Simulation summary

PBEsol ΔSCF on HSE06 geometries run on HfO2 on (001) Si with a nitrided SiO2 IL, Hf atom (bonded to 5 O at 1.89 to 2.25 Å; 3.3 Å into the amorphous HfO2 from the SiO2/HfO2 interface nearest the channel's lower face) in a stack (remark: atoms' shifts narrowly missed their lab check; one small model of the interface; a final state kept from drawing electrons into an empty level; the frozen core made Hf's shifts 21% too large in test molecules) finished: core-level Hf 4f binding-energy shift (relative to the mean line inside the amorphous HfO2) = 0.24 eV, initial-state part of the Hf 4f shift (relative to the mean line inside the amorphous HfO2) = 0.18 eV, final-state (screening) part of the Hf 4f shift (relative to the mean line inside the amorphous HfO2) = 0.06 eV
DFT (PBEsol) run on Au_3/F-TiN(111) (full F layer on the next N sites), adsorption only, no surface reaction (remark: the same calculation in r2SCAN+rVV10 missed its lab check; rests on an intact structure that is metastable against reacting with the surface; an idealized termination) finished: energy of the heaped or upright form less the flat-lying form = 0.18 eV
r²SCAN + T-matrix and Boltzmann transport run on cubic AlSb, Co at the Al position (Co_Al), net charge: -1, unpaired electrons: 3, free-carrier scattering omitted (remark: this method missed its lab check on dopants that give free carriers; the defect's scattering is probably a little low; leaves out scattering by the defect's spin or reorientation) finished: lattice thermal conductivity at 300 K (1e17 defects/cm³) = 62.8 W/(m K), lattice thermal conductivity at 300 K (1e18 defects/cm³) = 62.5 W/(m K), lattice thermal conductivity at 300 K (1e19 defects/cm³) = 59.8 W/(m K), lattice thermal conductivity at 300 K (1e20 defects/cm³) = 44.3 W/(m K), lattice thermal conductivity at 300 K (1e21 defects/cm³) = 18.8 W/(m K)
PBEsol on r²SCAN+rVV10 geometries run on a free-standing (10-10) film of 6 cation layers cut from wurtzite (P63mc) AlN, 3×2 cell, bare, doped with 1 Sc for Al per 92 Å² cell, dopants in the outermost cation layer (remark: the same calculation in r2SCAN+rVV10 missed its lab check) finished: segregation energy from the film's middle (negative if favorable) = -1.070 eV per Sc
r²SCAN with HSE06 band edges run on ceria (CeO2) [Fm-3m, No. 225], Li at the Ce position (Li_Ce), at the chemical-potential limit giving the lowest formation energy, Δμ(Li) = -2.42 eV, Δμ(Ce) = -8.97 eV (elemental references) (remark: not checked against measurements) finished: formation energy with Fermi level at valence band top (charge +1) = 3.45 eV, formation energy with Fermi level at valence band top (charge 0) = 4.30 eV, formation energy with Fermi level at valence band top (charge -1) = 5.84 eV, formation energy with Fermi level at valence band top (charge -2) = 7.86 eV, formation energy with Fermi level at valence band top (charge -3) = 8.86 eV, formation energy with Fermi level in mid gap = 3.42 eV
RPBE//r²SCAN+rVV10 run on hydroxyl-terminated MgO(111) slab with 13.1 bridging OH per nm², modified by substituting Br for 1.1 OH per nm², reaction OH(surface) + 1/2 Br2(g) → Br(surface) + 1/2 O2(g) + 1/2 H2(g), surface area of 0.92 nm² per cell (remark: not checked against measurements) finished: mean reaction energy (from zero up to this coverage) = 1.58 eV
PBEsol on HSE06 geometries run on B4 ZnO, pair made of S at the O position and a Zn vacancy defect (S_O–Vac_Zn), defect charge +1, electron spin 1/2, point symmetry ~C1 finished: net spin on all the O atoms = 0.47 electrons, net spin on all the S atoms = 0.40 electrons, net spin on all the Zn atoms = 0.12 electrons
rev-vdW-DF2 run on α-cristobalite SiO2(101) surface with 4.9 single silanol groups per nm², band of the bend of OH bonded to Si (mixed with the Si-O stretch of OH bonded to Si; motion of the slab's own bonds; the lower in wavenumber of 2 such; one mode per cell) at the reacting site before the step In-O-H* + HfCl4 → In-O-HfCl3* + HCl (earlier: InMe3 binds at O-H and loses Me as CH4, then H2O replaces the grafted group's Me with OH, releasing CH4 (twice)), in-plane cell area of 1.6 nm² (remark: not checked against measurements) finished: infrared intensity (per cell, field normal to the surface) = 24 km/mol
r²SCAN+rVV10 on rescaled rev-vdW-DF2 geometries run on Ir in place of one Co atom 0.2 Å below the Al/Co-terminated CoAl(110) surface (remark: the same calculation in rev-vdW-DF2 missed its lab check on pure metals; the slab may have a lower magnetic state) finished: substitution energy (Ir taken from solid Ir, Co returned to ferromagnetic solid Co) = -1.29 eV, segregation energy (from the like site 4.1 Å deep, negative if this site is favored) = -0.42 eV
r²SCAN-D4/SMD//B3LYP-D4 run on Si–N scission of a water-solvated silicon nitride cluster (Si(NH2)3-NHSiH3) by H3PO4 in combination with the H3O⁺ cation, associative route in 1 M pre-associated etchant with 3 extra explicit solvent waters (remark: this method missed its lab check) finished: Gibbs energy of the reactant complex relative to the separated reactants (25 °C) = -41.6 kJ/mol, Gibbs energy of the first transition state relative to the separated reactants (Si-O forms, 25 °C) = -22.1 kJ/mol, Gibbs energy of the second transition state relative to the separated reactants (H transfer, 25 °C) = -93.2 kJ/mol, Gibbs energy of the third transition state relative to the separated reactants (Si-O forms, 25 °C) = -74.1 kJ/mol
r²SCAN on r²SCAN+rVV10 geometries run on Si28B6P4O75 model of BPSG with three B and two P for every 14 Si, reaction B-O + H2S → B-SH + H-O of one molecule with one B-O bond, typical-bond average, N = 3 (remark: the same calculation in r2SCAN+rVV10 missed its lab check on reaction energies; the glass is a bond-switching model; at some sites the attacked bond doesn't fully break) finished: reaction energy (from the free gas and the empty glass, negative if favourable) = 1.21 eV
HSE06 hybrid DFT run on cubic Y2O3 [Ia-3], Cu on Y's site, charge 0, spin 1, on the Y site with 6 O at a mean 2.28 Å, about S6 symmetry, nucleus: O with 1 Cu at 2.13 Å and 3 Y at 2.28 to 2.32 Å, 2.13 Å from the atom with the most spin, mean of 6 alike finished: net p spin on the atom (in its PAW sphere) = 0.140 electrons
PBE0-D3(BJ)//ωB97X-D3(BJ) run on GaH2F + SiH4 → GaH3 + SiH3F (gas-phase ligand exchange) (remark: not checked against measurements) finished: activation enthalpy at 298 K (from separated reactants, singlet path) = 15.8 kJ/mol
optB88-vdW on rev-vdW-DF2 geometries run on pristine (110) surface of rutile GeO2, ordered monolayer of the carboxylic acid C13H26O2 (R-COOH → RCOO* + H*, R = dodecyl, H* on a surface anion), surface density 2.8 molecules per nm², 1 in each cell (remark: not checked against measurements; sensitive to the slab's thickness) finished: reaction energy per molecule (from the uncoated surface and the gas, negative if favourable) = -3.31 eV
HISS run on F-doped amorphous In-Zn-O (one F_O, In:Zn = 1:2), parent site O, CN = 3: Zn (1.88 Å), In (2.03 Å), In (2.05 Å) (remark: a learned potential made the glass; not checked against measurements; one site in one model) finished: Fermi level, counted upwards from the conduction band minimum, at which the ion takes two electrons and parts into a neutral O vacancy and a distant ion (charge +1) = 0.14 eV
ωB97X-D3(BJ) run on the transition state of the gas-phase protolysis HfCl4 + HBr → HfBrCl3 + HCl, singlet path finished: magnitude of the imaginary frequency = 353 cm-1, total Hirshfeld charge on the first reactant's atoms = -0.02 e
LC-ωPBE-D3(BJ)/SMD//B3LYP-D4 run on acid hydrolysis of the Si–O bond in SiF3-OGa(OH)2(H2O) (gallium silicate cluster model) with H3O⁺ in aqueous solution, 3 additional explicit H₂O, etchant at 1 mol L⁻¹, associative reaction path (remark: this method missed its lab check; includes the metal's uptake of water; the metal may hold too few waters; forms with a further bridge, which can be much lower, were left out) finished: Gibbs energy of the reactant complex relative to the separated reactants (25 °C) = -10.6 kJ/mol, Gibbs energy of the first transition state relative to the separated reactants (Si-O forms, 25 °C) = 24.6 kJ/mol, Gibbs energy of the first intermediate relative to the separated reactants (adduct, 25 °C) = 12.6 kJ/mol, Gibbs energy of the second intermediate relative to the separated reactants (adduct, 25 °C) = -2.0 kJ/mol, Gibbs energy of the third transition state relative to the separated reactants (2 H transfers, 25 °C) = 20.6 kJ/mol, Gibbs energy of the third intermediate relative to the separated reactants (adduct, 25 °C) = 3.6 kJ/mol
LAK on r²SCAN geometries run on amorphous-phase InGaZnO4, metal with a share of the trapped electrons at interstitial H (charge -1; with two electrons trapped on metals) (remark: such values missed their lab check; a learned potential made the glass; some sites may ionize in a larger cell; some sites aren't minima in HSE06; most sites include a lasting rearrangement of the glass; most sites are probably less stable than at charge +1) finished: size of the quadrupole coupling C_Q of ⁶⁷Zn (mean over 24 sites where that is Zn) = 23.4 MHz, size of the quadrupole coupling C_Q of ⁶⁷Zn (lowest of 24 sites where that is Zn) = 13.1 MHz, size of the quadrupole coupling C_Q of ⁶⁷Zn (highest of 24 sites where that is Zn) = 48.3 MHz, scatter (1σ) of the size of the quadrupole coupling C_Q of ⁶⁷Zn (over 24 sites where that is Zn) = 8.6 MHz, size of the quadrupole coupling C_Q of ⁶⁷Zn (mean over the 20 sites where it's bonded to 3 O) = 23.5 MHz
r²SCAN ΔSCF on r²SCAN+rVV10 geometries run on bare m-HfO2(-111) surface, N atom (in C6H18N3Sn; bonded to 2 C and Sn) of the adsorbed product of the step Sn(NMe2)4 → Sn(NMe2)3* + NMe2*, at a coverage of 0.76/nm² (remark: not checked against measurements; the product may have lower forms) finished: core-level N 1s binding-energy shift (relative to N bonded to 2 C and Sn in gaseous Sn(NMe2)4) = 0.04 eV, initial-state part of the N 1s shift (relative to N bonded to 2 C and Sn in gaseous Sn(NMe2)4) = 0.98 eV, final-state (screening) part of the N 1s shift (relative to N bonded to 2 C and Sn in gaseous Sn(NMe2)4) = -0.94 eV
DD-PBE0 on HSE06 geometries run on 3C-SiC [F-43m], Cu on Si's site, 3C polytype, charge -1, spin 1, about C3v symmetry, nucleus: Si with 4 C at 1.82 to 1.90 Å, 3.03 Å from the atom with the most spin, mean of 3 alike finished: net spin on the atom (in its Voronoi cell) = 0.008 electrons
r²SCAN+rVV10 run on polar orthorhombic (Pca21) ZrO2 with Zn on 3.12% of the cation sites and compensating vacancies on 1.56% of the O sites, uniform switching through the tetragonal structure, (001) film, ε_biax = -2%, one quasirandom Zr31ZnO63 cell finished: volume per cation site (at the transition state) = 32.96 Å³, calculated band gap (at the transition state) = 4.14 eV
r2SCAN meta-GGA run on N on Si's site with added H near the interface of pseudomorphic Si0.5Ge0.5 on Si(001), d_int = 3.1 Å (in Si, from interface #1) (remark: one site in one model; not checked against measurements) finished: passivation reaction energy (negative if exothermic) exchanging atoms with H2 molecules (Fermi level at mid-gap of Si0.5Ge0.5) = -0.56 eV
optB88-vdW//rev-vdW-DF2 run on surface reaction CH2CCH2* → CH2CCH* + H* over η2-CuAl(001) (Al/Cu termination, b < c < a setting) (remark: the same calculation in rev-vdW-DF2 missed its lab check) finished: activation barrier from the adsorbed reactant = 1.69 eV, energy of the transition state relative to the gas-phase reactant = -0.79 eV
HSE06 hybrid DFT run on wurtzite AlN [P63mc, No. 186], pair made of Ca at the Al position and Ge at the Al position (Ca_Al–Ge_Al), charge -1, spin 1/2, about C1 symmetry, nucleus: Ca with 5 N at 2.19 to 2.96 Å, part of the defect, 3.28 Å from the atom with the most spin (remark: this charge is never the stable one; the isotropic part lacks core polarization) finished: principal ⁴³Ca hyperfine value (smallest in size) = 0.04 MHz, principal ⁴³Ca hyperfine value (middle in size) = 0.11 MHz, principal ⁴³Ca hyperfine value (largest in size) = -0.28 MHz
LAK with a full core hole on r²SCAN geometries run on amorphous-phase Ga2O3, O atom (neighbours Ga at 1.82 Å (which has 4 O), Ga at 1.93 Å (5 O), Ga at 1.95 Å (5 O)), no defects, quench #8, broadening = 1 eV, energy calibrated to expt. ZnO peak (remark: not checked against measurements; a learned potential made the glass) finished: peak cross-section of the O K-edge absorption (1st of 4 peaks) = 1.13 Mb, peak cross-section of the O K-edge absorption (2nd of 4 peaks) = 0.71 Mb, peak cross-section of the O K-edge absorption (3rd of 4 peaks) = 0.53 Mb, peak cross-section of the O K-edge absorption (4th of 4 peaks) = 0.37 Mb
DFT (PBEsol) run on polar orthorhombic (Pca21) HfO2 with Ba on 3.12% of the cation sites and Ta on 6.25% of the cation sites, stress-free, one quasi-random Hf29Ta2BaO64 cell, uniform polarization reversal with the polar and spacer layers swapping roles (remark: not checked against measurements) finished: switching barrier = 69.4 meV per formula unit, energy of the reversed state relative to the start, with the dopants left in place = -0.1 meV per formula unit, spontaneous polarization (half the charge switched along c) = 53.9 μC/cm²
transition-state theory on RPBE with r²SCAN+rVV10's prefactor run on single Ti atom adsorbed at the B step edge (triangular microfacet) of Ag(111) (remark: the same calculation in r2SCAN+rVV10 missed its lab check on barriers; the adatom is metastable, as it's lower once it enters or rearranges the surface; only a scale, as the barrier is under 3 kT) finished: rate per path of hopping on the terrace (25 °C) = 6.1e+11 s⁻¹, rate per path of hopping on the terrace (100 °C) = 7.4e+11 s⁻¹, rate per path of hopping on the terrace (250 °C) = 9.3e+11 s⁻¹, rate per path of hopping on the terrace (400 °C) = 1.1e+12 s⁻¹
HSE06-D3(BJ)//r²SCAN+rVV10 with a ωB97M-V cluster correction run on otherwise hydrogen-terminated Si(110) surface, reaction I* + H* → HI(g) (recombinative desorption) at two bonded surface atoms (Si-I and Ge-H), in-plane supercell area of 1.25 nm² (remark: r2SCAN+rVV10 missed its lab check on barriers; the saddle may be that of another motion) finished: activation barrier = 2.69 eV, reverse barrier (from the adsorbed products) = -0.01 eV, overall barrier (largest rise from any state to a later one, desorption included) = 2.86 eV
r²SCAN+rVV10 with PBEsol's Born charges and ε∞ run on perovskite (SrZrO3)_8 containing 1 substitutional Cd at Sr positions, zero stress, Pm, pseudocubic a ≤ b ≤ c, monodomain, 0 K, clamped (remark: not checked against measurements; the cell is polar, so this may be a frozen ferroelectric's response) finished: permittivity between fields of ±1 MV/cm (along a) = 36.6, polarization induced by 1 MV/cm (along a, in the stiffer sense) = 3.13 μC/cm², energy density stored at 1 MV/cm (along a, in the stiffer sense) = 1.55 J/cm³, polarization induced by 1 MV/cm (along a, in the softer sense) = 3.18 μC/cm², energy density stored at 1 MV/cm (along a, in the softer sense) = 1.60 J/cm³
r²SCAN on HSE06 geometries run on C [Fd-3m], Al on C's site next to interstitial C, charge 0, spin 1/2, about C1 symmetry, nucleus: C with 4 C at 1.42 to 1.57 Å and 1 Al at 2.24 Å, 2.2 Å from the atom with the most spin finished: net spin on the atom (in its Voronoi cell) = 0.035 electrons
LAK ΔSCF on r²SCAN geometries run on amorphous In-Zn oxide (In:Zn = 2:1), O atom (neighbours In at 2.11 Å (which has 5 O), In at 2.15 Å (6 O), In at 2.26 Å (6 O); 2.81 Å from the defect) at an O vacancy with one H 2.5 Å away (charge -1; as H on metal; the missing O was bonded to 4 In; the metals nearest to the vacant site are In at 1.6 Å, In at 1.9 Å, In at 2.4 Å, In at 2.6 Å and Zn at 3.6 Å) (remark: not checked against measurements; a learned potential made the glass; it may ionize in a larger cell; metals trap two of the electrons, and in HSE06 such forms are almost never as stable as charge +1; without the cell's charged background, about 0.2 eV higher per unit of positive charge) finished: core-level O 1s binding-energy shift (relative to its element's mean in the defect-free film) = -0.77 eV
CCSD(T)//ωB97X-D3(BJ) run on the gas-phase dissociation SiPhF3 → SiPhF2 + F (remark: not checked against measurements) finished: bond dissociation energy at 0 K = 7.06 eV